DFT results

When gaseous ClNO (name: nitrosyl chloride) is calculated with ωB97M-V//ωB97X-D3(BJ), the contribution of nitrogen 2p atomic orbitals to the molecular orbital holding the excess electron in the dissociated anion is 63 %, the contribution of oxygen 2p atomic orbitals to the molecular orbital holding the excess electron in the dissociated anion is 36 % and the RMS radius of the excess-electron orbital in the fragmented anion is 1.1 angstrom.